{"compound": "BaIrCu", "space_group": "C2/m", "system": "(100) surface, 21.2 Å film", "method": "PET-OMat-S (machine-learned potential)", "surface energy [J/m2]": 0.51}
{"compound": "Ni4 Pd1(100) slab", "space_group": "C2/m", "system": "3.6 Å thin film", "method": "PBEsol+DMFT", "largest lasting moment of a d shell in the paramagnet [μB]": 0.827, "largest instantaneous moment of a d shell [μB]": 1.042, "mass enhancement of the quasiparticles": 5.871}